With RPBE, we obtain for diffusion of the interstitial C along the coincidence interface of Si-terminated CoSi2(111) with β-Si3N4(0001) (4:1 surface unit cells, twist angle 0°, in-plane strain in Si3N4 of -1.2% and -1.2%) (remark: the same calculation in r2SCAN missed its lab check; an idealized interface; the defect's lowest form includes an antisite, and might come apart; some host atoms leave their sites in the lowest form; depends on the coverage, as the cell is narrow) a migration barrier along the easiest direction, referenced to bulk of 0.28 eV and a migration barrier in the easiest direction minus the bulk's, plus the segregation energy of -0.64 eV. With optB88-vdW//rev-vdW-DF2, we obtain for the reaction Ir(EtCp)(chd)* → Ir(EtCp)* + chd* on Ir(211) precovered with 7.7 NH per nm² (1.82 nm² cell, chd: 1,3-cyclohexadiene) (remark: the same calculation in rev-vdW-DF2 missed its lab check on clean surfaces' barriers; the barrier may be too high, as the path starts above the reactants' lowest state) an apparent activation energy relative to the gas-phase reactant of -0.77 eV. Calculations on an O atom (bonded to 1 In, 1 Ga and 1 Zn; 3.00 Å from the defect) at an O vacancy (charge +2; the missing O was bonded to 1 Ga and 3 Zn; nearest metals Ga at 1.8 Å, Zn at 2.0 Å, Zn at 2.3 Å, Zn at 2.5 Å and Ga at 2.9 Å) in In-Ga-Zn oxide (amorphous, 1:1:4 metal atomic ratio) with LAK on r2SCAN geometries (remark: such values missed their lab check; a learned potential made the glass) yield a NQCC C_Q for ¹⁷O of 3.53 MHz. With PBEsol ΔSCF on r2SCAN+rVV10 geometries, we obtain for a surface Ni atom (bonded to 3 Si, and to Si of the adsorbate; 0.1 Å below the adsorbate-free surface's top heavy atom) beside intact adsorbed SiH2 on NiSi(010) (clean surface, Pnma indexing, b = shortest axis) (adsorbate coverage of 0.89 per nm²) (remark: its lab check passed, but had no case like this; the thin slab distorts; the surface is metastable, as it has a lower form; at best metastable, as a reacted form is lower; a bond of the surface opens) a Ni 2p3/2 binding energy shift relative to the substrate peak of -0.66 eV. Calculations on a Co_{i} center in α-molybdenum ditelluride (μi = μi(pure element) for every species) with rev-vdW-DF2 with HSE06 band edges (remark: a lower state may be missing; not checked against measurements) yield a defect formation energy with EF halfway between the VBM and CBM of 1.19 eV and a stable charge state q at midgap EF of 0.00 e. With r2SCAN with a full core hole, we obtain for the O atom (of those within 4 Å) whose 1s level changes most at an O vacancy (charge 0) in amorphous In-Zn oxide (In:Zn = 1:3) (remark: such values missed their lab check; a learned potential made the glass; most sites may ionize in a larger cell; some sites aren't minima in HSE06; some sites include a lasting rearrangement of the glass) a 11-site average of the K-edge NEXAFS centroid shift for O bonded to 1 In and 3 Zn, with respect to the same atom in the defect-free cell of -0.01 eV and a per-atom defect-induced shift of the O K-edge centroid, averaged over the 7 O sites coordinated by 4 Zn of -0.06 eV. Calculations on Hf_{Al}-Zr_{Al} in w-aluminum nitride (charge 0, spin 1, about Cs symmetry, nucleus: Al with 4 N at 1.85 to 1.89 Å, 3.23 Å from the atom with the most spin, mean of 2 alike) with r2SCAN on HSE06 geometries (remark: the ground state is unsure) yield a ²⁷Al quadrupolar coupling constant of 2.46 MHz and a Voronoi atomic spin population ρ of 0.009 electrons. With r2SCAN, we obtain for an O atom (bonded to 2 In, 1 Ga and 1 Zn; to 1 In, 1 Ga and 1 Zn without the defect; 3.75 Å from the defect) at an O vacancy holding one H (charge +1; as H on metal; the missing O was bonded to 1 Ga and 2 Zn; nearest metals Ga at 1.8 Å, Zn at 1.9 Å, Zn at 2.1 Å, Zn at 2.9 Å and Ga at 3.3 Å) in In-Ga-Zn oxide (amorphous, 2:1:3 metal atomic ratio) (remark: such values missed their lab check; a learned potential made the glass) a NQCC C_Q for ¹⁷O of 3.38 MHz and an electric-field-gradient (EFG) asymmetry η of 0.34. With r2SCAN molecular dynamics, we obtain for one impact of a neutral 25 eV Ar atom on initially bare TiN(100), after 11.2 exchanges per nm² of N for 2 O (incident along the normal, aimed at a point 0.1 Å from the highest Ti atom, on a line that passes 0.10 Å from Ti at the top and 1.69 Å from O 0.4 Å above the top, slab at 0 K, depths below the host's highest atom, negative above it) (remark: one trajectory, not a mean) a distance between the projectile and the closest atom at time 46.7 fs of 2.63 angstrom, a distance between the projectile and the closest atom at time 63.4 fs of 3.08 angstrom, a distance between the projectile and the closest atom at time 81.5 fs of 3.47 angstrom and a distance between the projectile and the closest atom at time 98.3 fs of 3.91 angstrom. With LAK on r2SCAN geometries, we obtain for an O atom (bonded to 3 Ga; 2.72 Å from the defect) at an O vacancy holding one H (charge -1; as H on metal; the missing O was bonded to 3 Ga; nearest metals Ga at 1.5 Å, Ga at 1.5 Å, Ga at 1.8 Å, Ga at 3.3 Å and Ga at 3.5 Å) in amorphous Ga-Zn-O with Ga:Zn = 5:1 (remark: such values missed their lab check; a learned potential made the glass; metals trap two of the electrons) a NQCC C_Q for ¹⁷O of 5.30 MHz. Calculations on Fe_{Ga}-O_{N} in wurtzite gallium(III) nitride (space group P6_3mc) (charge +1, spin 5/2, about Cs symmetry, nucleus: Fe with 3 N at 1.94 Å and 1 O at 2.03 Å, part of the defect and with the most spin) with DD-PBE0 on HSE06 geometries yield a Voronoi atomic spin population ρ of 4.081 electrons. With optB86b-vdW on r2SCAN geometries, we obtain for an In_{Mo} center in molybdenum disilicide (space group I4/mmm) (remark: not checked against measurements; may not be converged with the cell's size) an In impurity formation energy, referenced to bulk In and bulk Mo of 5.21 eV.